Task: estimate the DFT (r2SCAN) result for Ba3AuIn3Ge2 (P-62m).
Answer: interband ε2 (0.5 eV) 17, interband ε2 (0.75 eV) 22, interband ε2 (1 eV) 41, interband ε2 (1.25 eV) 36, interband ε2 (1.5 eV) 32 and interband ε2 (2 eV) 23

Task: estimate the r²SCAN+rVV10 result for C13H15ClINO2 (P-1).
Answer: mean Bader charge (C) 0.04 e, mean Bader charge (H) 0.26 e, mean Bader charge (O) -1.26 e, mean Bader charge (N) -1.39 e, mean Bader charge (I) 0.14 e and mean Bader charge (Cl) -0.76 e

Task: estimate the r²SCAN+rVV10 result for intermetallic Ba4AuGa (P4/mmm).
Answer: plasma frequency 2.61 eV, rms Fermi velocity 3.87 ×10⁵ m/s, resistivity times mean free path 30.5 ×10⁻¹⁶ Ω m², lowest plasma frequency 1.19 eV, highest plasma frequency 3.08 eV and resistivity times mean free path along best axis 22.4 ×10⁻¹⁶ Ω m²

Q: What does DFT (r2SCAN) give for intermetallic Y2Ni3RuGa4 (P-4m2)?
A: The mean Bader charge (Y) is 1.77 e, the mean Bader charge (Ni) is -0.71 e, the mean Bader charge (Ru) is -0.92 e and the mean Bader charge (Ga) is -0.12 e.

Task: estimate the DFT (r2SCAN) result for intermetallic Mg7Al10 (R-3m).
Answer: permittivity at 633 nm (ε1) -34 and permittivity at 633 nm (ε2) 29

Task: estimate the DFT (r2SCAN) result for MgCu2-type Fe2Sc.
Answer: electrons per atom (filled shells, Sc 3d) 2.0, band centre from the Fermi level (filled shells, Sc 3d) -1.39 eV, electrons per atom (filled shells, Fe 3d) 6.8 and band centre from the Fermi level (filled shells, Fe 3d) -1.95 eV

Task: estimate the r²SCAN+rVV10 result for Ce2RbSbS8 (Cm).
Answer: electron density of states mass 29 m_e, effective density of conduction states at 300 K 3.9e+21 per cm³, distance to the next conduction band 0.00 eV, hole mass 5.5 m_e, hole density of states mass 11 m_e and effective density of valence states at 300 K 8.6e+20 per cm³

Q: What does DFT (r2SCAN) give for the indium tin sulfide In10SnS14 (Pm)?
A: The energy above hull is 25 meV/atom, the cohesive energy is 3.45 eV/atom, the density is 4.78 g/cm³ and the formation energy with spin-orbit coupling is -0.706 eV/atom.
Experiment gives In5Sn0.5S7 (alloy, monoclinic) a density of 4.88 g/cm³ (X-ray).

Q: What does r²SCAN+rVV10 give for Y2BiAs (R-3m)?
A: The mean interband ε2 from 800 to 2500 nm is 9.7.

Task: estimate the DFT (r2SCAN) result for β-La2WO6 (P212121).
Answer: mean Bader basin volume (La) 17.9 Å³, mean Bader basin volume (W) 8.8 Å³ and mean Bader basin volume (O) 13.4 Å³

Q: What does r²SCAN+rVV10 give for the barium yttrium telluride Ba2Y3Te6 (C2/m)?
A: The states at Fermi level with spin-orbit coupling is 0.30 per eV per atom.

Q: What does DFT (r2SCAN) give for intermetallic ZrNiAl (Pnma)?
A: The states at the Fermi level per eV per atom of its element (Zr 4d) is 0.94, the states at the Fermi level per eV per atom of its element (Ni 3d) is 0.39 and the states at the Fermi level per eV per atom of its element (Al 3p) is 0.40.

Task: estimate the r²SCAN+rVV10 result for the cesium silver copper sulfide CsAgCu2S2 (C2/m).
Answer: energy of formation -0.56 eV per atom

Q: What does r²SCAN shifted to the HSE06 gap give for K3NaF6 (C2/c)?
A: The refractive index at long wavelengths is 1.47, the electronic permittivity is 2.15, the refractive index at 589 nm is 1.56, the birefringence at long wavelengths is 0.282, the birefringence at 589 nm is 0.420 and the Abbe number is 3.3.

Q: What does r²SCAN+U give for the lead rhodium plutonium oxide PbRhPuO6 (P-31c)?
A: The mean Bader charge (Pb) is 1.57 e, the mean Bader charge (Rh) is 1.47 e, the mean Bader charge (Pu) is 2.67 e and the mean Bader charge (O) is -0.95 e.

Q: What does r²SCAN+U give for CoAl2O4 (Fd-3m)?
A: The net moment is 0.00 μB per atom.

Task: estimate the DFT (r2SCAN) result for the barium aluminum germanide Ba10Al3Ge7 (P63/mcm).
Answer: states at the Fermi level per eV per atom of its element (Ba 5d) 0.28, states at the Fermi level per eV per atom of its element (Al 3p) 0.26, states at the Fermi level per eV per atom of its element (Ge 4s) 0.004 and states at the Fermi level per eV per atom of its element (Ge 4p) 0.12

Q: What does DFT (r2SCAN) give for intermetallic Ag3Au6Al (P21/m)?
A: The nearest neighbours (Au–Al) is 2.65 Å, the nearest neighbours (Au–Au) is 2.83 Å and the nearest neighbours (Ag–Au) is 2.84 Å.

Task: estimate the DFT (r2SCAN) result for intermetallic Y4ZnAl3 (Imm2).
Answer: mean Bader charge (Y) 1.50 e, mean Bader charge (Zn) -1.69 e and mean Bader charge (Al) -1.43 e

Task: estimate the DFT (r2SCAN) result for the erbium manganese germanide ErMn2Ge2 (I4/mmm).
Answer: electrons per atom (filled shells, Er 5d) 2.1, band centre from the Fermi level (filled shells, Er 5d) -2.94 eV, electrons per atom (filled shells, Mn 3d) 5.6, band centre from the Fermi level (filled shells, Mn 3d) -3.09 eV, electrons per atom (filled shells, Ge 4s) 1.4 and band centre from the Fermi level (filled shells, Ge 4s) -9.46 eV

Q: What does r²SCAN+rVV10 give for the francium cerium cadmium telluride FrCeCdTe3 (Cmcm)?
A: The energy above hull is 0.0 meV/atom, the density is 5.99 g/cm³ and the formation energy with spin-orbit coupling is -1.296 eV/atom.

Task: estimate the r²SCAN+rVV10 result for the cesium cerium promethium sulfide Cs2CePmS4 (P2/m).
Answer: electron mass (along b) 0.57 m_e, electron mass (at 7° from a) 0.59 m_e and electron mass (at 7° from the normal to the ab plane) 0.65 m_e

Task: estimate the r²SCAN+rVV10 result for Pu2HBr3 (C2/m).
Answer: states at Fermi level with spin-orbit coupling 0.60 per eV per atom

Q: What does DFT (r2SCAN) give for Ni3Al2 (Fdd2)?
A: The plasma frequency is 3.71 eV, the rms Fermi velocity is 3.47 ×10⁵ m/s, the resistivity times mean free path is 13.1 ×10⁻¹⁶ Ω m², the lowest plasma frequency is 2.66 eV, the highest plasma frequency is 4.45 eV and the resistivity times mean free path along best axis is 9.25 ×10⁻¹⁶ Ω m².